{"compound": "Ti2SbP", "space_group": "P63/mmc", "method": "PET-OMAD-S (machine-learned potential)", "formation energy [eV/atom]": -1.0}
{"compound": "Mg₄Bi₂O", "space_group": "I4/mmm", "method": "r2SCAN+rVV10", "formation energy [eV/atom]": -1.0}
{"compound": "Cr3Si-type Mo₃Al", "method": "PBEsol", "formation energy [eV/atom]": -0.2}
{"compound": "ZnGa₃Ge₄", "space_group": "Imm2", "method": "vdW-DF2", "remark": "doubtful: it includes the strain energy of another functional's geometry", "formation energy [eV/atom]": 0.4}
{"compound": "Sr₂CdO₃", "space_group": "Immm", "method": "PBEsol", "formation energy [eV/atom]": -2.2}
{"compound": "Ta₂BeNb₃", "space_group": "R3̄m", "method": "PBEsol", "formation energy [eV/atom]": 0.2}
{"compound": "Zn₅HgO₆", "space_group": "C2/m", "method": "r2SCAN+D3(BJ)-ATM", "formation energy [eV/atom]": -1.3}
{"compound": "NbRu2Ti", "space_group": "Fm-3m", "method": "PET-MAD-S 1.6 (machine-learned potential)", "formation energy [eV/atom]": -0.6}